Task: estimate the LDA on r2SCAN+rVV10 geometries result for a free-standing (111) film of 5 cation layers cut from monoclinic (P21/c) HfO2 (with 3 HCl taken up on each face per 49 Å² cell) (remark: not checked against measurements; sensitive to the arrangement of H).
Answer: magnitude of the vacuum-level step across the film 0.00 eV